Simulation summary

HISS run on Ag2ZnGeTe4 (I-42m) (remark: doubtful) finished: calculated band gap E_g = 0.71 eV